Crystal	Symmetry	Case	Theory	Result
HfZrZn	P6_3/mmc	on the lattice of HfZrAl	r²SCAN	ρ_0λ along c 7.894 10⁻¹⁶ Ω m²
Sc3Pt2Ga	P4/mmm	-	r²SCAN	ρ_0λ along c 24.59 10⁻¹⁶ Ω m²
Zr2S	P6_3/mmc	-	PBEsol	ρ_0λ along c 21.15 10⁻¹⁶ Ω m²
Au2Ga2Sn	P-3m1	-	r²SCAN	ρ_0λ along c 8.330 10⁻¹⁶ Ω m²
LuGa2Ge2	I4/mmm	on the lattice of LaGa2Ge2	r²SCAN	ρ_0λ along c 25.86 10⁻¹⁶ Ω m²
Ta2RhCo	P4/mmm	-	SOGGA11	ρ_0λ along c 8.423 10⁻¹⁶ Ω m²
YPt3B2	P6/mmm	-	r²SCAN	ρ_0λ along c 5.487 10⁻¹⁶ Ω m²
NiCuAs	P4/nmm	on the lattice of NiZnAs	r²SCAN	ρ_0λ along c 9.219 10⁻¹⁶ Ω m²
CaNiZn4	P-6m2	on the lattice of CaNiCu4	r²SCAN	ρ_0λ along c 8.179 10⁻¹⁶ Ω m²
Hf2PdAl3	R-3m	on the lattice of Hf2NiAl3	r²SCAN	ρ_0λ along c 11.47 10⁻¹⁶ Ω m²
LuTiSi	P4/nmm	-	PBEsol	ρ_0λ along c 36.32 10⁻¹⁶ Ω m²
LaYH4	P4/mmm	1 + 1 superlattice	r²SCAN	ρ_0λ along c 17.91 10⁻¹⁶ Ω m²
MoCu2	P4/mmm	-	r²SCAN	ρ_0λ along c 6.062 10⁻¹⁶ Ω m²
NiAl	P3m1	-	r²SCAN	ρ_0λ along c 15.74 10⁻¹⁶ Ω m²
PtAl4Si	R-3m	-	r²SCAN	ρ_0λ along c 25.49 10⁻¹⁶ Ω m²
SrTaIr2Al	I-4m2	-	r²SCAN	ρ_0λ along c 18.82 10⁻¹⁶ Ω m²
Sc2In2C	R-3m	-	PBEsol	ρ_0λ along c 42.03 10⁻¹⁶ Ω m²
Pd2InSn	P4/mmm	-	N12	ρ_0λ along c 12.70 10⁻¹⁶ Ω m²
ZnAgCu	I4mm	-	PBEsol	ρ_0λ along c 9.103 10⁻¹⁶ Ω m²
MgTi2Mo	P4/mmm	-	r²SCAN	ρ_0λ along c 18.13 10⁻¹⁶ Ω m²
SrMgAg	P4/nmm	on the lattice of SrMgZn	r²SCAN	ρ_0λ along c 25.52 10⁻¹⁶ Ω m²
TiSi	P4/mmm	on the lattice of TiAl	r²SCAN	ρ_0λ along c 11.85 10⁻¹⁶ Ω m²
WTaNbRu3	P4mm	-	r²SCAN	ρ_0λ along c 16.76 10⁻¹⁶ Ω m²
In3P2As	P-3m1	+1% uniaxial strain along [0001]	r²SCAN	ρ_0λ along c 12.89 10⁻¹⁶ Ω m²; strain-induced change in total energy 0.676 meV per atom; uniaxial stress (+ tensile, − compressive) 0.891 GPa